| Formula | Theory | Remark | Work per unit area to separate the interface into two free surfaces [J m-2] |
|---|---|---|---|
| I41md NbAs(001) on P4/nmm BaHCl(001) | r²SCAN+rVV10 | this method failed a lab check: work of separation | 0.28 |